DFT results

- monoclinic InAgPBr in P2/m, at 3 GPa: GGA-PBEsol first-shell Br bond distance (max.) 3.024 Å, volumetric strain -4.536 %
- monoclinic copper dibromide in C2/m, biaxially strained by -0.8% in the (001) plane: r2SCAN+D3(BJ) first-shell Br bond distance (max.) 2.405 Å, out-of-plane strain normal to (001) 0.598 %
- orthorhombic Sn$_{2}$Cs$_{2}$Cl$_{3}$Br$_{3}$ in Pmm2, biaxially strained by +1.2% in the (001) plane: r²SCAN first-shell Br bond distance (max.) 3.122 Å, out-of-plane strain normal to (001) -1.124 %
- orthorhombic Sn2AsBr in Pmn2_1, +1% biaxial strain in the (010) plane: rev-vdW-DF2 first-shell Br bond distance (max.) 2.923 Å, out-of-plane strain normal to (010) -0.633 %
- Cs2Nb2I3Br3 in Amm2, +1% biaxial strain in the (001) plane: LDA first-shell Br bond distance (max.) 2.745 Å, out-of-plane strain normal to (001) -0.967 %
- orthorhombic plumbous bromide in Cmce, biaxially strained by +2% in the (001) plane: r2SCAN+rVV10 first-shell Br bond distance (max.) 3.059 Å, out-of-plane strain normal to (001) -2.325 %
- orthorhombic BeBrCl in Pbam, under uniaxial strain of -3% in the [001] direction: PBE+D3(BJ) first-shell Br bond distance (max.) 2.179 Å, average lateral strain 0.631 %
- orthorhombic BiIn$_{2}$Br in Imm2, biaxially strained by +0.75% in the (001) plane: GGA-PBEsol first-shell Br bond distance (max.) 3.034 Å, out-of-plane strain normal to (001) -0.665 %
- BiCrS2Br2 in Pmm2, +1.2% uniaxial strain along [010]: rev-vdW-DF2 first-shell Br bond distance (max.) 2.911 Å, average lateral strain -0.589 %
- YTaBr2Cl6 in P1, +0.5% uniaxial strain along [001]: PBE+D3(BJ) first-shell Br bond distance (max.) 2.610 Å
- orthorhombic CaCsI$_{2}$Br in Pmmm: GGA-PBEsol first-shell Br bond distance (max.) 2.774 Å
- orthorhombic WPb$_{3}$O$_{5}$BrCl in Cmcm, biaxially strained by -3% in the (010) plane: r²SCAN first-shell Br bond distance (max.) 3.147 Å, out-of-plane strain normal to (010) 4.733 %